Computed values

ωB97X-D3(BJ) predicts that gaseous VO(NH2)2 (name: diamidooxovanadium) has a vanadium–oxygen distance of 1.563 Å, a V(center)–N(ligand) distance of 1.859 Å, a N-V-N bond angle of 125 degrees and a N–V–O interatomic angle of 118 degrees. r2SCAN molecular dynamics predicts that one impact of a neutral 14.3 eV Xe atom on bare Pt(111) surface (snapshot at maximum force on the projectile, 45° off normal, 0 K slab, initial line of flight 1.17 and 1.94 Å from two outermost-layer Pt atoms) (remark: one trajectory, not a mean) has a force on the incident particle of 23.0 eV/Å, a projectile–Pt nearest-neighbor distance of 2.00 Å, a projectile depth below the topmost host atom (negative if above) of -1.72 Å and a kinetic energy of the projectile of 7.05 eV. r2SCAN on HSE06 geometries predicts that N on Si's site next to interstitial O in diamond cubic Si in Fd-3m (charge 0, spin 1/2, about C1 symmetry, nucleus: O with 2 Si at 1.62 to 1.64 Å, part of the defect, 3.65 Å from the atom with the most spin) (remark: in a test radical the isotropic part was over 25% off the all-electron value) has an a_iso(¹⁷O) of -2.39 MHz and an electron–nuclear dipolar coupling constant T for ¹⁷O (A∥ = A_iso + 2T) of -0.81 MHz. r2SCAN + dilute-defect thermodynamics gives Zr vacancy in Al3Zr in I4/mmm (D023 structure) (remark: not checked against measurements) an effective energy of formation of the defect at low temperature, stoichiometric crystal of 1.61 eV. DFT-HSE06 predicts that Al on Si's site next to interstitial H in 4H-SiC in P63mc (4H polytype, charge -1, spin 1/2, on the quasi-cubic site of Si, about Cs symmetry, nucleus: C with 4 Si at 1.88 to 1.91 Å, 2.3 Å from the atom with the most spin) (remark: this charge is never the stable one) has a ¹³C isotropic hyperfine parameter a_iso of 17.5 MHz, a ¹³C anisotropic hyperfine parameter b (A∥ = a + 2b) of 3.84 MHz, a net unpaired spin inside the atomic Voronoi polyhedron of 0.034 electrons, a spin-up minus spin-down s occupation in the atom's PAW sphere of 0.003 electrons and a l = 1 component of the spin population in the atom's PAW sphere of 0.017 electrons. LAK on r2SCAN geometries predicts that an In atom (bonded to 5 O at 2.04 to 2.22 Å) in amorphous InGaZnO4 (cooled at 270 K/ps) (defect-free, quenched sample 1) (remark: such values missed their lab check, which had only other elements; a learned potential made the glass) has a ¹¹⁵In NMR quadrupolar coupling parameter C_Q of -212 MHz. optB88-vdW//rev-vdW-DF2 predicts that SiClI3 adsorbed on Si-terminated ZrSi2(021) (axes c < a < b) (remark: the same calculation in rev-vdW-DF2 missed its lab check; some starts fell apart, so it may be short-lived) has an Ead (negative = bound) of -0.94 eV and a formation energy w.r.t. HCl(g) + SiH₄(g) + HI(g) + H₂(g) of -3.77 eV. r2SCAN+rVV10 predicts that adsorbed SiCl₄ on CH₃-terminated amorphous SiO₂, with 4.1 CH₃ per nm² bonded to surface Si (adsorbed as the whole molecule, 0.69 per square nanometre) (remark: one small patch, and a learned potential made the glass; at best metastable, as a reacted form is lower in r2SCAN+rVV10) has a surface distortion energy of 0.01 eV, an adsorbate distortion energy of 0.00 eV, an interaction energy between the deformed adsorbate and the deformed surface of -0.41 eV, a non-local van der Waals contribution to the adsorption energy of -0.31 eV, a ΔZPE_ads of 0.01 eV and a highest adsorbate harmonic frequency of 616 cm-1.